| crystal | space group | system | theory | remark | result |
|---|---|---|---|---|---|
| Mn3Fe (10-14) | R-3m | - | r²SCAN | - | surface energy γ 1.85 J/m2 |
| ScNiCuGa | F-43m | - | r²SCAN | - | volume per atom 13.9 A^3/atom |
| ScTi2Nb5S12 | P321 | double counting: fixed, bands: pbesol, kelvin: 600 | PBEsol+DMFT at 600 K with a fixed double counting, paramagnetic | - | Eg (DMFT, paramagnetic) 0.0 eV; m*/m_DFT from DMFT 1.79; linear specific-heat coefficient γ (DMFT, per f.u.) 36.5 mJ/(mol K²); largest persistent on-site moment along one axis in the paramagnetic DMFT solution 0.63 Bohr magnetons; maximum DMFT instantaneous local moment √⟨m_z²⟩ 1.67 Bohr magnetons |
| NiCrVO5 | C2/c | - | r²SCAN | - | bulk modulus B0 149 GPa |
| Sr3ZrSe5 | Pnma | - | r²SCAN | - | volume per atom 31.4 A^3/atom |
| Cu2MnSiO4 | I-42m | - | r²SCAN+U | - | calculated density 4.92 g/cm3; energy above the convex hull of competing phases 110 meV atom⁻¹ |
| V3FeCoPd2Zn | P4mm | - | r²SCAN | the magnetic order is undecided | highest magnetic moment on any atom 2.12 Bohr magnetons; μ_0M_s 0.00 T; unsigned degree of spin polarisation at EF 0.00 % |
| NaCa3RuO6 | R-3c | - | r²SCAN | - | formation energy from the elements -2.46 eV atom⁻¹ |